First-principles data

Compound; Space group; Method; Lightness (L*); CIE a*; b*; C*_ab
YRu₃Si₂; P6/mmm; r2SCAN meta-GGA; 78; 0.00; 11; 11
Mg₂Ir₅GeB₂; P4/mbm; r2SCAN meta-GGA; 73; 0.00; -2; 2